Calculated properties

HSE06 hybrid DFT predicts that AgCsBr₂ (P4/nmm) has a calculated minimum direct band gap of 3.545 eV and an orientationally averaged effective hole mass (harmonic average) of 0.931 m_0.